First-principles data

Si32C16O48H32 supercell representing OSG (SiCOH) with one CH2 bridge per three oxygen bridges, reaction Si-C + H2S → Si-SH + H-C of one molecule with one Si-C bond, at one 1.9 Å Si–C linkage selected for a low-energy final state, target Si bonded to 1 O and 3 C, leaving C to 2 H and 2 Si, with Si–C–X angles of 108°, 109° and 117° by r2SCAN on r2SCAN+rVV10 geometries (remark: the same calculation in r2SCAN+rVV10 missed its lab check on reaction energies; the glass is a bond-switching model) → ΔE_rxn (vs. free molecule + empty glass, negative = favourable) -0.35 eV
(111) surface of germanium with every outermost atom terminated by a single hydrogen atom, etch step (*Ge)SiBr3 → *GeBr + SiBr2(g) (SiBr2 leaving), 1.25 nm² slab model by rev-vdW-DF2//r2SCAN+rVV10 (remark: r2SCAN+rVV10 missed its lab check on desorption) → reaction energy ΔE with the products at infinite separation 1.77 eV, desorption energy of the gas-phase product 0.53 eV
bond-breaking step CH3OH* → CH3* + OH* on Ru(10-15) with a pre-adsorbed PhEt layer of 1.8 nm⁻², 1.69 nm² cell, PhEt: ethylbenzene by r2SCAN+rVV10//rev-vdW-DF2 (remark: not checked against measurements) → ΔrE for separately adsorbed species -1.54 eV
splitting of surface-bound SiH3Cl into surface-bound SiH2Cl and H on the Ni/Si-terminated (111) face of NiSi already carrying 2.6 PF3 adsorbates per square nanometer, lateral cell area: 1.16 nm² by r2SCAN+rVV10//rev-vdW-DF2 (remark: not checked against measurements; an adsorbed state may be short-lived) → ΔrE for separately adsorbed species -1.63 eV
otherwise clean GaAs(110) surface, reaction SiH3* → SiH2* + H* (decomposition of an adsorbed fragment; the group's H moves to a surface Ga atom that is two bonds from its site, and its Si atom bonds to a surface As atom that is three or more bonds from its site) at two bonded surface atoms (Ga-SiH3 and As-H), lateral cell area of 1.35 nm² by r2SCAN+rVV10 (remark: not checked against measurements) → reaction energy ΔE 0.19 eV, ΔE to the best-site product found 0.06 eV
reaction IrCl* → Ir* + Cl* on Al/Ir-terminated IrAl(110) precovered with 3.9 I per nm², lateral cell area: 1.02 nm² by r2SCAN+rVV10//rev-vdW-DF2 (remark: this method puts whole depositions too far uphill) → ΔrE for separately adsorbed species 0.37 eV
the reaction Si3H8* → SiH3SiH2* + SiH3* on Si-terminated tetragonal MoSi2(112) precovered with 1.8 C6H6 per nm², 1.65 nm² cell by r2SCAN+rVV10//rev-vdW-DF2 (remark: not checked against measurements; an adsorbed state may be short-lived) → ΔrE for separately adsorbed species -0.90 eV
the reaction CH3CHCH2* → CH2CHCH2* + H* on Ir(211) precovered with 7.3 CO per nm², 1.09 nm² cell by optB88-vdW//rev-vdW-DF2 (remark: not checked against measurements; the layer rearranges into a higher form than its reference, and a lower one may exist; the layer rearranges into a lower form than its reference; the layer has a lower arrangement that the search missed) → ΔrE for separately adsorbed species -0.17 eV
I elimination from cyclo[CH(SiI)CHCHCHCH]* to cyclo[CH(Si)CHCHCHCH]* + I* on HfSi(210) with Si termination (axes b < c < a) by optB88-vdW//rev-vdW-DF2 (remark: not checked against measurements) → ΔrE for separately adsorbed species 0.26 eV
non-crystalline GeS2, reaction Ge-S + HCl → Ge-Cl + H-S of one molecule with one Ge-S bond, single typical site: bond length 2.21 Å, Ge under attack with 4 S neighbors, departing S with 2 Ge neighbors and a bond angle of 98° by rev-vdW-DF2 on r2SCAN+rVV10 geometries (remark: the same calculation in r2SCAN+rVV10 missed its lab check on reaction energies; a learned potential made the glass; other bonds change too) → ΔE_rxn (vs. free molecule + empty glass, negative = favourable) 0.02 eV
the reaction SiH3CH3* → SiH2CH3* + H* on Si-terminated Mo3Si(110) precovered with 17.7 Si per nm², 1.35 nm² cell by rev-vdW-DF2 (remark: not checked against measurements; the surface itself rearranges; the layer rearranges into a lower form than its reference; the search may have missed a lower arrangement of the layer) → ΔrE for separately adsorbed species -0.56 eV
monoclinic HfO2(-111) with hydroxyl coverages of 2.3 OH/nm² (terminal) and 2.3 OH/nm² (bridging), reaction O-H* + Mn(EtCp)2 → O-Mn(EtCp)* + EtCpH (first ligand exchange), lateral cell area of 1.31 nm² by HSE06-D3(BJ)//r2SCAN+rVV10 (remark: not checked against measurements; the gas's spin state is unsure) → energy of reaction between isolated reactants and isolated products -1.33 eV, reaction energy at the most stable site found, from separated reactants to separated products -1.47 eV, reaction energy to the adsorbed product state, referenced to the separated reactants, before desorption -1.93 eV
the reaction HCOOH* + F* → HCOO* + HF* on Rh(111) precovered with 9.9 F per nm², 1.01 nm² cell by RPBE//rev-vdW-DF2 (remark: not checked against measurements; an adsorbed state may be short-lived) → ΔrE for separately adsorbed species -0.53 eV
H2* → 2 H* on Si-terminated tetragonal WSi2(112) with 7.2 F atoms per nm² preadsorbed, lateral cell area: 1.24 nm² by rev-vdW-DF2 (remark: not checked against measurements; the surface itself rearranges; may include a further rebuilding of the surface) → ΔrE for separately adsorbed species -0.50 eV
amorphous Y2O3, reaction Y-O + HBr → Y-Br + H-O of one molecule with one Y-O bond, at one 2.2 Å bond picked for a low transition state, with the attacked Y bonded to 6 O, and the leaving O to 4 Y at angles of 92°, 113° and 136° to the bond by PBE0-D3(BJ) on r2SCAN+rVV10 geometries (remark: the same calculation in r2SCAN+rVV10 missed its lab check on reaction energies; a learned potential made the glass; other bonds change too; the search is unsure in glasses with a metal; the molecule falls apart with no barrier; includes a lasting rearrangement of the glass) → ΔE_rxn (vs. free molecule + empty glass, negative = favourable) -1.34 eV
reaction Al(CH3O)* → Al* + CH3O* on Al-terminated D023-ZrAl3(110) by optB88-vdW//rev-vdW-DF2 (remark: this method puts whole depositions too far uphill) → ΔrE for separately adsorbed species -0.46 eV